Relaxed structures from a DFT study of atomic C adsorbed on Si-terminated NiSi2(111) precovered with 15.6 Si per nm²

They can include metastable forms and reference structures, such as a clean host or a free molecule. Learned potentials proposed many of the starting structures, and made any amorphous part.

A slab (CNi36Si90), relaxed in rev-vdW-DF2 with the first 54 atoms held:
127
Lattice="11.5344 0 0 -5.7672 9.9891 0 0 0 27.5" pbc="T T F"
Si 0 2.22 6
Si 3.845 2.22 6
Si 7.69 2.22 6
Si -1.922 5.55 6
Si 1.922 5.55 6
Si 5.767 5.55 6
Si -3.845 8.879 6
Si 0 8.879 6
Si 3.845 8.879 6
Ni 1.922 1.11 6.785
Ni 5.767 1.11 6.785
Ni 9.612 1.11 6.785
Ni 0 4.44 6.785
Ni 3.845 4.44 6.785
Ni 7.69 4.44 6.785
Ni -1.922 7.769 6.785
Ni 1.922 7.769 6.785
Ni 5.767 7.769 6.785
Si 0 0 7.57
Si 3.845 0 7.57
Si 7.69 0 7.57
Si -1.922 3.33 7.57
Si 1.922 3.33 7.57
Si 5.767 3.33 7.57
Si -3.845 6.659 7.57
Si 0 6.659 7.57
Si 3.845 6.659 7.57
Si 1.922 1.11 9.139
Si 5.767 1.11 9.139
Si 9.612 1.11 9.139
Si 0 4.44 9.139
Si 3.845 4.44 9.139
Si 7.69 4.44 9.139
Si -1.922 7.769 9.139
Si 1.922 7.769 9.139
Si 5.767 7.769 9.139
Ni 0 0 9.924
Ni 3.845 0 9.924
Ni 7.69 0 9.924
Ni -1.922 3.33 9.924
Ni 1.922 3.33 9.924
Ni 5.767 3.33 9.924
Ni -3.845 6.659 9.924
Ni 0 6.659 9.924
Ni 3.845 6.659 9.924
Si 0 2.22 10.709
Si 3.845 2.22 10.709
Si 7.69 2.22 10.709
Si -1.922 5.55 10.709
Si 1.922 5.55 10.709
Si 5.767 5.55 10.709
Si -3.845 8.879 10.709
Si 0 8.879 10.709
Si 3.845 8.879 10.709
Si -1.901 3.322 12.268
Si 1.946 3.326 12.281
Si 5.797 3.321 12.267
Si -3.817 6.622 12.277
Si 0.026 6.649 12.286
Si 3.869 6.643 12.286
Si -5.736 9.964 12.27
Si -1.889 9.967 12.28
Si 1.954 9.975 12.284
Ni 0.006 2.202 13.032
Ni 7.716 2.215 13.044
Ni -3.813 8.832 13.048
Ni 3.891 2.216 13.051
Ni -1.888 5.528 13.08
Ni 1.943 5.542 13.094
Ni 5.788 5.525 13.08
Ni 0.032 8.872 13.084
Ni 3.89 8.871 13.063
Si 1.948 1.092 13.7
Si 9.623 1.101 13.843
Si 5.812 1.106 13.86
Si 0.03 4.405 13.869
Si 3.865 4.424 13.892
Si 7.716 4.426 13.867
Si -1.886 7.744 13.854
Si 5.796 7.739 13.862
Si 1.966 7.764 13.866
Si 0.037 2.156 15.375
Si 3.902 2.184 15.403
Si 7.726 2.217 15.393
Si -1.858 5.5 15.442
Si 5.792 5.507 15.446
Si -3.792 8.798 15.403
Si 3.913 8.858 15.422
Si 1.958 5.51 15.464
Si 0.05 8.859 15.454
Ni 1.971 1.032 15.933
Ni 5.845 1.097 16.211
Ni 9.615 1.084 16.18
Ni 0.062 4.297 16.235
Ni 7.736 4.418 16.228
Ni -1.863 7.732 16.216
Ni 5.813 7.717 16.229
Ni 2.003 7.775 16.207
Ni 3.849 4.37 16.265
Si 0.093 0.015 16.827
Si 3.838 0.008 16.846
Si 0.056 6.553 16.836
Si 1.988 3.109 16.973
Si 5.803 3.311 17
Si 9.629 3.286 17.006
Si 3.892 6.622 16.994
Si -3.777 6.652 16.992
Si 1.961 9.982 16.999
Si 9.544 1.147 18.593
Si 5.823 1.217 18.645
Si 7.769 4.509 18.62
Si 0.104 3.811 18.654
Si 3.889 4.539 18.675
Si -1.798 7.891 18.719
Si 5.946 7.894 18.665
Si 2.164 8.002 18.672
Si 0.133 0.256 19.202
Si 3.681 0.29 19.192
Si 1.782 2.032 19.184
Si 0.288 6.735 19.172
Si 9.557 3.268 19.625
Si 5.852 3.452 19.563
Si -3.699 6.722 19.573
Si 4.037 6.802 19.566
Si 7.713 0.15 19.671
C 0.824 5.113 19.705
Si 2.217 4.198 20.461

A slab (CNi36Si90), relaxed in rev-vdW-DF2 with the first 54 atoms held:
127
Lattice="11.5344 0 0 -5.7672 9.9891 0 0 0 27.5" pbc="T T F"
Si 0 2.22 6
Si 3.845 2.22 6
Si 7.69 2.22 6
Si -1.922 5.55 6
Si 1.922 5.55 6
Si 5.767 5.55 6
Si -3.845 8.879 6
Si 0 8.879 6
Si 3.845 8.879 6
Ni 1.922 1.11 6.785
Ni 5.767 1.11 6.785
Ni 9.612 1.11 6.785
Ni 0 4.44 6.785
Ni 3.845 4.44 6.785
Ni 7.69 4.44 6.785
Ni -1.922 7.769 6.785
Ni 1.922 7.769 6.785
Ni 5.767 7.769 6.785
Si 0 0 7.57
Si 3.845 0 7.57
Si 7.69 0 7.57
Si -1.922 3.33 7.57
Si 1.922 3.33 7.57
Si 5.767 3.33 7.57
Si -3.845 6.659 7.57
Si 0 6.659 7.57
Si 3.845 6.659 7.57
Si 1.922 1.11 9.139
Si 5.767 1.11 9.139
Si 9.612 1.11 9.139
Si 0 4.44 9.139
Si 3.845 4.44 9.139
Si 7.69 4.44 9.139
Si -1.922 7.769 9.139
Si 1.922 7.769 9.139
Si 5.767 7.769 9.139
Ni 0 0 9.924
Ni 3.845 0 9.924
Ni 7.69 0 9.924
Ni -1.922 3.33 9.924
Ni 1.922 3.33 9.924
Ni 5.767 3.33 9.924
Ni -3.845 6.659 9.924
Ni 0 6.659 9.924
Ni 3.845 6.659 9.924
Si 0 2.22 10.709
Si 3.845 2.22 10.709
Si 7.69 2.22 10.709
Si -1.922 5.55 10.709
Si 1.922 5.55 10.709
Si 5.767 5.55 10.709
Si -3.845 8.879 10.709
Si 0 8.879 10.709
Si 3.845 8.879 10.709
Si -1.895 3.303 12.28
Si 1.952 3.306 12.271
Si 5.799 3.315 12.284
Si -3.82 6.649 12.264
Si 0.03 6.652 12.279
Si 3.881 6.654 12.268
Si -5.737 9.952 12.279
Si -1.888 9.97 12.286
Si 1.955 9.975 12.287
Ni -1.916 5.539 13.047
Ni 1.974 5.539 13.035
Ni 5.798 5.546 13.044
Ni 0.034 2.174 13.052
Ni 3.867 2.21 13.064
Ni 7.723 2.208 13.085
Ni -3.805 8.853 13.075
Ni 0.04 8.865 13.095
Ni 3.871 8.857 13.09
Si 0.03 4.424 13.698
Si 3.897 4.429 13.842
Si 1.963 1.075 13.862
Si 5.79 1.1 13.862
Si 9.645 1.084 13.864
Si 7.705 4.433 13.855
Si -1.881 7.748 13.881
Si 1.957 7.737 13.888
Si 5.806 7.755 13.873
Si 0.058 2.134 15.409
Si 3.889 2.196 15.42
Si -1.87 5.505 15.393
Si 1.995 5.493 15.381
Si 5.834 5.547 15.392
Si -3.766 8.833 15.439
Si 7.754 2.196 15.454
Si 0.074 8.834 15.465
Si 3.888 8.829 15.452
Ni 0.069 4.363 15.928
Ni 1.995 1.05 16.23
Ni 5.808 1.108 16.201
Ni 9.67 1.072 16.23
Ni 3.952 4.414 16.176
Ni 7.72 4.424 16.204
Ni -1.818 7.693 16.247
Ni 5.834 7.746 16.235
Ni 1.972 7.63 16.266
Si -1.804 3.342 16.841
Si 1.941 3.337 16.819
Si 1.98 9.886 16.862
Si 5.835 3.318 16.996
Si 0.042 6.435 16.985
Si -3.77 6.633 16.996
Si 3.942 6.609 17.016
Si -1.854 9.945 16.988
Si -5.713 9.981 17.003
Si 3.994 4.471 18.59
Si 7.716 4.533 18.64
Si -1.864 7.835 18.647
Si 5.79 7.834 18.629
Si 1.854 1.216 18.667
Si 9.597 1.227 18.732
Si 5.635 1.329 18.659
Si 1.922 7.169 18.676
Si 7.523 0.095 19.211
Si -1.664 3.616 19.182
Si 1.874 3.574 19.192
Si 0.219 5.377 19.204
Si 3.781 0.106 19.562
Si 11.503 0.051 19.586
Si 4 6.586 19.633
Si -3.818 6.76 19.57
Si 5.83 3.465 19.653
C 1.22 8.464 19.751
Si -0.205 7.583 20.48

A slab (CNi36Si90), relaxed in rev-vdW-DF2 with the first 54 atoms held:
127
Lattice="11.5344 0 0 -5.7672 9.9891 0 0 0 27.5" pbc="T T F"
Si 0 2.22 6
Si 3.845 2.22 6
Si 7.69 2.22 6
Si -1.922 5.55 6
Si 1.922 5.55 6
Si 5.767 5.55 6
Si -3.845 8.879 6
Si 0 8.879 6
Si 3.845 8.879 6
Ni 1.922 1.11 6.785
Ni 5.767 1.11 6.785
Ni 9.612 1.11 6.785
Ni 0 4.44 6.785
Ni 3.845 4.44 6.785
Ni 7.69 4.44 6.785
Ni -1.922 7.769 6.785
Ni 1.922 7.769 6.785
Ni 5.767 7.769 6.785
Si 0 0 7.57
Si 3.845 0 7.57
Si 7.69 0 7.57
Si -1.922 3.33 7.57
Si 1.922 3.33 7.57
Si 5.767 3.33 7.57
Si -3.845 6.659 7.57
Si 0 6.659 7.57
Si 3.845 6.659 7.57
Si 1.922 1.11 9.139
Si 5.767 1.11 9.139
Si 9.612 1.11 9.139
Si 0 4.44 9.139
Si 3.845 4.44 9.139
Si 7.69 4.44 9.139
Si -1.922 7.769 9.139
Si 1.922 7.769 9.139
Si 5.767 7.769 9.139
Ni 0 0 9.924
Ni 3.845 0 9.924
Ni 7.69 0 9.924
Ni -1.922 3.33 9.924
Ni 1.922 3.33 9.924
Ni 5.767 3.33 9.924
Ni -3.845 6.659 9.924
Ni 0 6.659 9.924
Ni 3.845 6.659 9.924
Si 0 2.22 10.709
Si 3.845 2.22 10.709
Si 7.69 2.22 10.709
Si -1.922 5.55 10.709
Si 1.922 5.55 10.709
Si 5.767 5.55 10.709
Si -3.845 8.879 10.709
Si 0 8.879 10.709
Si 3.845 8.879 10.709
Si -1.89 3.311 12.275
Si 1.951 3.311 12.276
Si 5.787 3.317 12.274
Si -3.824 6.648 12.274
Si 0.031 6.641 12.281
Si 3.838 6.663 12.278
Si -5.736 9.973 12.275
Si -1.882 9.966 12.281
Si 1.954 9.971 12.281
Ni 5.755 5.557 13.016
Ni 0.037 2.198 13.06
Ni 3.876 2.193 13.065
Ni 7.72 2.196 13.061
Ni -1.886 5.535 13.061
Ni 1.931 5.521 13.095
Ni -3.807 8.866 13.065
Ni 0.042 8.855 13.089
Ni 3.874 8.886 13.094
Si 7.685 4.442 13.761
Si 1.959 1.089 13.882
Si 5.805 1.088 13.865
Si 9.659 1.114 13.894
Si 0.019 4.397 13.894
Si 3.868 4.417 13.853
Si -1.885 7.748 13.865
Si 1.965 7.745 13.883
Si 5.799 7.761 13.853
Si 0.087 2.169 15.42
Si 3.91 2.179 15.416
Si 7.757 2.212 15.404
Si -1.882 5.495 15.404
Si 5.737 5.567 15.351
Si -3.776 8.843 15.415
Si 0.066 8.841 15.449
Si 1.928 5.504 15.459
Si 3.888 8.898 15.458
Ni 7.624 4.478 16.053
Ni 5.841 1.086 16.225
Ni 3.863 4.405 16.213
Ni -1.865 7.716 16.225
Ni 5.807 7.77 16.213
Ni 2.014 1.057 16.255
Ni 9.699 1.152 16.29
Ni 0.007 4.343 16.289
Ni 1.982 7.736 16.254
Si 5.819 3.317 16.933
Si 9.543 3.369 16.941
Si -3.807 6.621 16.934
Si 0.058 6.587 16.946
Si 2.014 9.976 16.949
Si 1.987 3.263 17.017
Si 3.908 6.623 16.969
Si -1.827 9.934 16.973
Si -5.678 9.966 17.016
Si 7.893 4.322 18.47
Si 5.964 1.046 18.641
Si 4.045 4.328 18.607
Si -1.77 7.631 18.641
Si 5.966 7.651 18.609
Si 2.182 0.96 18.684
Si 10.08 1.143 18.728
Si 0.204 4.016 18.729
Si 2.108 7.665 18.695
Si 8.01 0.013 19.439
Si 0.151 6.377 19.431
C -0.921 2.75 19.472
Si 6.022 3.271 19.552
Si -3.666 6.466 19.555
Si 4.069 6.53 19.573
Si -1.651 9.832 19.603
Si 2.257 3.159 19.665
Si -5.452 9.784 19.665
Si 9.274 3.509 20.433

A slab (CNi36Si90), relaxed in rev-vdW-DF2 with the first 54 atoms held:
127
Lattice="11.5344 0 0 -5.7672 9.9891 0 0 0 27.5" pbc="T T F"
Si 0 2.22 6
Si 3.845 2.22 6
Si 7.69 2.22 6
Si -1.922 5.55 6
Si 1.922 5.55 6
Si 5.767 5.55 6
Si -3.845 8.879 6
Si 0 8.879 6
Si 3.845 8.879 6
Ni 1.922 1.11 6.785
Ni 5.767 1.11 6.785
Ni 9.612 1.11 6.785
Ni 0 4.44 6.785
Ni 3.845 4.44 6.785
Ni 7.69 4.44 6.785
Ni -1.922 7.769 6.785
Ni 1.922 7.769 6.785
Ni 5.767 7.769 6.785
Si 0 0 7.57
Si 3.845 0 7.57
Si 7.69 0 7.57
Si -1.922 3.33 7.57
Si 1.922 3.33 7.57
Si 5.767 3.33 7.57
Si -3.845 6.659 7.57
Si 0 6.659 7.57
Si 3.845 6.659 7.57
Si 1.922 1.11 9.139
Si 5.767 1.11 9.139
Si 9.612 1.11 9.139
Si 0 4.44 9.139
Si 3.845 4.44 9.139
Si 7.69 4.44 9.139
Si -1.922 7.769 9.139
Si 1.922 7.769 9.139
Si 5.767 7.769 9.139
Ni 0 0 9.924
Ni 3.845 0 9.924
Ni 7.69 0 9.924
Ni -1.922 3.33 9.924
Ni 1.922 3.33 9.924
Ni 5.767 3.33 9.924
Ni -3.845 6.659 9.924
Ni 0 6.659 9.924
Ni 3.845 6.659 9.924
Si 0 2.22 10.709
Si 3.845 2.22 10.709
Si 7.69 2.22 10.709
Si -1.922 5.55 10.709
Si 1.922 5.55 10.709
Si 5.767 5.55 10.709
Si -3.845 8.879 10.709
Si 0 8.879 10.709
Si 3.845 8.879 10.709
Si -1.908 3.324 12.263
Si 1.951 3.326 12.279
Si 5.803 3.328 12.269
Si -3.821 6.629 12.267
Si 0.028 6.643 12.281
Si 3.872 6.645 12.29
Si -5.749 9.97 12.282
Si -1.891 9.968 12.276
Si 1.949 9.974 12.287
Ni 0.003 2.224 13.047
Ni 3.9 2.215 13.052
Ni 7.711 2.219 13.055
Ni -1.903 5.535 13.055
Ni 1.952 5.536 13.09
Ni 5.8 5.534 13.075
Ni -3.814 8.831 13.054
Ni 0.021 8.864 13.079
Ni 3.873 8.861 13.097
Si 1.949 1.094 13.687
Si 5.813 1.094 13.858
Si 9.622 1.106 13.851
Si 0.014 4.44 13.863
Si 3.884 4.429 13.867
Si 7.722 4.429 13.88
Si -1.887 7.736 13.872
Si 5.797 7.74 13.878
Si 1.941 7.756 13.892
Si 0.014 2.222 15.385
Si 3.925 2.196 15.402
Si 7.728 2.213 15.409
Si -1.888 5.522 15.412
Si 5.813 5.528 15.441
Si -3.788 8.821 15.405
Si 0.026 8.857 15.447
Si 1.972 5.521 15.454
Si 3.892 8.851 15.458
Ni 1.972 1.081 15.921
Ni 5.839 1.083 16.218
Ni 9.63 1.1 16.211
Ni 0.033 4.435 16.236
Ni 3.898 4.403 16.227
Ni 7.739 4.42 16.248
Ni -1.873 7.719 16.241
Ni 1.954 7.747 16.254
Ni 5.821 7.744 16.257
Si 0.13 0.037 16.766
Si 1.969 3.193 16.795
Si 3.797 0.031 16.875
Si -1.876 3.308 17.005
Si 5.809 3.294 16.986
Si -3.799 6.641 17.019
Si 0.052 6.633 17.02
Si 3.9 6.622 16.991
Si 1.985 9.96 16.999
Si 5.98 1.024 18.632
Si 9.634 1.149 18.65
Si 3.828 4.321 18.687
Si 7.664 4.419 18.66
Si -0.079 4.483 18.675
Si -1.795 7.604 18.665
Si 1.98 7.741 18.674
Si 5.891 7.81 18.721
Si 0.241 0.227 19.114
Si 1.749 3.054 19.144
Si -1.754 9.88 19.236
Si 3.941 6.606 19.536
Si 5.787 3.231 19.587
Si 9.57 3.344 19.636
Si -3.759 6.606 19.638
Si 0.104 6.614 19.719
Si 2.072 9.944 19.661
C 1.417 1.398 19.872
Si 3.001 1.429 20.784
